Computed values

crystal, system, functional, remark, segregation energy from a substitutional site in bulk Ru (negative if bound) [eV]
phosphorus impurity at the (101̄2)[12̄10] symmetric tilt boundary in hexagonal close-packed ruthenium, "replacing ruthenium 1.9 Å from the grain-boundary plane, one solute atom for every 0.69 nm²", r2SCAN meta-GGA, this method missed its lab check, -0.75